First-principles data

Q: What does rev-vdW-DF2 give for FeI2 (P-3m1)?
A: The density of states within about 0.2 eV of the Fermi level is 1.106 states/eV per atom, the mean Fermi velocity is 1.000 10⁵ m/s, the spin polarisation near the Fermi level is -96.84 % and the largest spin moment on one atom is 3.360 μB.
Experimentally, it has an ordered moment of 3.7 μB (CdI2 type, for Fe).

Task: estimate the DFT (PBEsol) result for Pt substituting for Ti in LiSrTiH6 (F-43m) (1 in 4).
Answer: substitution energy -2.69 eV

Task: estimate the optB88-vdW result for a (100)-oriented monoclinic Co4Pt2Ni surface (No. 12) (4.2 Å thick layer).
Answer: work function 4.89 eV

Q: What does HSE06 hybrid DFT give for a sheet of Hf3Se5S?
A: The computed band gap is 1.28 eV.

Task: estimate the DFT (PBEsol) result for a (111)-oriented surface of cubic LaB6 (lanthanum hexaboride) (No. 221) (11.9 Å thick layer).
Answer: surface energy 1.80 J/m²

Q: What does PET-OMat-S (machine-learned potential) give for a (010)-oriented monoclinic Ge2BiSbTe5 surface (No. 8) (9.3 Å thick layer)?
A: The surface energy is 0.14 J/m².

Q: What does DFT (PBE) give for a (100)-oriented monoclinic Pt2Pd3 surface (No. 12) (8.1 Å thick layer)?
A: The density of states within about 0.2 eV of the Fermi level is 2.021 states/eV per atom.

Q: What does vdW-DF-C09 give for an ultrathin sheet of 2H-niobium disulphide (2-layer-thick film)?
A: The work function is 6.18 eV.

Q: What does MACE-MPA-0 (machine-learned potential) give for orthorhombic Co2Cu3 (No. 71)?
A: The shear modulus (Hill average) is 63.92 GPa and the Young's modulus (Hill average) is 167.4 GPa.

Task: estimate the AM05 result for the point defect V_Ta^0 in trigonal TaSi3C4 (No. 156) (32-atom supercell) (remark: doubtful).
Answer: density of states within about 0.4 eV of the Fermi level 0.171 states/eV per atom

Q: What does HSE06 hybrid DFT give for a (10-10)-oriented wurtzite magnesia surface (No. 186) (8.6 Å thick layer)?
A: The computed band gap is 4.34 eV.
As measured, bulk MgO (Fm-3m) has a band gap of 7.77 eV.

Task: estimate the DFT (PBEsol) result for the (11-20) surface of NbP (P-6m2) (4.9 Å film).
Answer: work function 4.38 eV

Task: estimate the DFT (PBEsol) result for a (110)-oriented tetragonal Ti2AuCu surface (No. 99) (4.5 Å thick layer).
Answer: work function 4.37 eV

Q: What does DFT (PBE) give for Pd3Pt3Ga2 (Fmmm)?
A: The energy of formation is -0.44 eV per atom.

Q: What does DFT (PBE) give for a (10-10)-oriented MgZn2-type YRe2 surface (14.1 Å thick layer)?
A: The mean distance to the nearest neighbour is 2.747 Å, the distance between the film's outermost nuclei is 12.71 Å and the shortest distance between two atoms is 2.484 Å.

Task: estimate the optB88-vdW result for a (111)-oriented surface of Nb (niobium metal) (7.6 Å thick layer).
Answer: work function 3.95 eV
Experimentally, it has a work function of 4.36 eV (bcc, single crystal, (111) face).

Task: estimate the DFT (PBEsol) result for Ag3Al4 (R3m).
Answer: volume 16.3 Å³ per atom

Q: What does DFT (PBEsol) give for NaCl-type barium monoselenide?
A: The lattice constant a is 6.566 Å, the density is 5.075 g/cm³, the mean distance to the nearest neighbour is 3.283 Å and the mean distance from Se to its 6 nearest neighbours is 3.283 Å.
In experiments on it, a = 6.59 Å (rock salt) and the density is 5.02 g/cm³ (cubic, 298 K).

Q: What does DFT (PBEsol) give for a (001)-oriented surface of monoclinic NaSbO2 (sodium metaantimonite) (No. 15) (6.6 Å thick layer)?
A: The computed band gap is 1.52 eV.

Task: estimate the r²SCAN+rVV10 result for the point defect Ti_Sc (site 1 of 2) in trigonal ordered Sc0.5Al0.5N (No. 164) (1 out of 12) (remark: doubtful).
Answer: net spin moment of the cell 0.279 μB and largest spin moment on one atom 0.067 μB

Task: estimate the SevenNet-0+D3(BJ) (machine-learned potential) result for a neutral Se-on-S antisite in Ga4Se3S (P3m1) (32-atom cell, from the pure elements).
Answer: defect formation energy 0.23 eV

Task: estimate the DFT-LDA result for a (010)-oriented monoclinic ordered Ga0.25Al0.75As0.75Sb0.25 surface (No. 8) (6.1 Å thick layer).
Answer: electron affinity 5.22 eV

Q: What does RPBE give for Cu3P (P-3c1)?
A: The density of states within about 0.4 eV of the Fermi level is 0.136 states/eV per atom.

Q: What does r2SCAN meta-GGA give for the point defect C_i^0 in NaCl-type protactinium mononitride (protactinium-rich, 32 atoms/cell)?
A: The defect formation energy is 2.81 eV.

Task: estimate the DFT (PBE) result for Sc substituting for Y in M-YTaO4 (C2/c) (1 in 4).
Answer: substitution energy 1.03 eV

Q: What does DFT (PBE) give for a (100)-oriented rutile titania surface (No. 136) (9.3 Å thick layer)?
A: The surface energy is 0.60 J/m².
In the lab, TiO2 (rutile, P42/mnm) shows a mean surface energy of 2.2 J/m² (surface enthalpy).

Q: What does HSE06 hybrid DFT give for orthorhombic Ta2O5 (tantalum(V) oxide) (No. 55)?
A: The computed widest gap near the Fermi level is 4.439 eV and the computed gap between filled and empty levels is 4.439 eV.
As measured, Ta2O5 (phase not stated) has a band gap of 4.1 eV (approximate value).

Q: What does SevenNet-0+D3(BJ) (machine-learned potential) give for the point defect Li_i^0 in orthorhombic Sb2SSeI2 (No. 31) (relative to the pure elements, supercell of 24 atoms)?
A: The defect formation energy is -1.80 eV.

Task: estimate the DFT (PBEsol) result for a (001)-oriented orthorhombic iridium monosilicide surface (6.3 Å thick layer).
Answer: surface energy 2.42 J/m²

Task: estimate the r2SCAN meta-GGA result for a (11-20)-oriented rhombohedral ordered Cd0.5Zn0.5Se surface (No. 160) (8.3 Å thick layer).
Answer: electron affinity 3.97 eV

Task: estimate the DFT-LDA result for a (111)-oriented fluorite-type cobalt disilicide surface (15.4 Å thick layer).
Answer: density of states within about 0.2 eV of the Fermi level 0.455 states/eV per atom

Task: estimate the revPBE result for V substituting for Si in Ge2SiN4 (I-42d) (1 in 4).
Answer: net spin moment of the cell 1 μB and largest spin moment on one atom 0.892 μB